NbP (space group I4$_{1}$md) by r²SCAN => density 6.44 g/cm³, energy above competing phases -166 meV/atom, cohesive energy 6.02 eV/atom, states at Fermi level 0.05 per eV per atom; vs experimental value: density = 6.5 g/cm³ (tetragonal, 298 K)
P$_{2}$Te$_{2}$S (space group R-3m) by HSE06+D3 => formation energy 0.13 eV/atom
SnBe$_{6}$Te$_{8}$(001) surface (space group P-42m) by r2SCAN+rVV10 => ionization energy 5.12 eV
Ga$_{4}$LiAs$_{3}$Te$_{2}$ (space group I-4m2) by DD-r2SCANH with spin-orbit coupling => calculated band gap 1.42 eV
Pt$_{2}$Pd$_{3}$K$_{4}$Cs$_{6}$C$_{10}$ (space group C2/m) by r²SCAN => formation energy -0.10 eV/atom
CdHgAs$_{2}$P$_{2}$ (space group C2) by r2SCAN+rVV10 with the gap of HSE06, with independent particles => film's extinction coefficient k at 365 nm 2.66, film's refractive index n at 365 nm 3.83
Pb$_{4}$CaSe$_{5}$(114) surface (space group I4/mmm) by r2SCAN+rVV10 => surface energy 0.44 J/m2
VF$_{2}$ (space group Pbca), temperature: 300 by Boltzmann equation in r2SCAN => mean width of the phonons, as a share of their frequency, in r2SCAN at 300 K 1.2 %, share of the lattice thermal conductivity that is tunnelling between modes at 300 K by the Boltzmann equation in r2SCAN 5.96 %